When a (0001)-oriented surface of α-Al2O3 (6.6 Å slab) is calculated with PBE, the E_vac − E_CBM is 1.9 eV. Experiment gives Al2O3 (phase not stated) an electron affinity of 1.92 eV. We ran LDA on a free-standing 2D crystal of orthorhombic AlOCl (Pmmn) (1 monolayer) and found that its E_vac − E_CBM is 1.8 eV. When the (11-20) surface of In4AlAs2Sb3 (R3m) (4.5 Å film) is calculated with PBEsol, the E_vac − E_CBM is 3.8 eV. When a (110)-oriented surface of chalcopyrite AgGaS2 (I-42d) (10.0 Å slab) is calculated with PBE+D3(BJ), the E_vac − E_CBM is 4.2 eV. When a thin film exposing the (10-10) face of AlAs (~14 Å thick, outermost As replaced by N) is calculated with PBE+D3(BJ), the E_vac − E_CBM is 3.9 eV. When the (010) surface of Ta2O5 (Cmmm) (6.6 Å film) is calculated with PBE+rVV10L, the E_vac − E_CBM is 3.7 eV. Experiment gives Ta2O5 (phase not stated) an electron affinity of 3.3 eV. When a (010)-oriented surface of monoclinic Li2ZrO3 (C2/c) (9.1 Å slab) is calculated with HSE06@PBE, the E_vac − E_CBM is 1.8 eV. When a (11-20)-oriented surface of trigonal SnSi5 (P3m1) (H-capped slab of thickness 4.0 Å) is calculated with r2SCAN, the E_vac − E_CBM is 2.9 eV.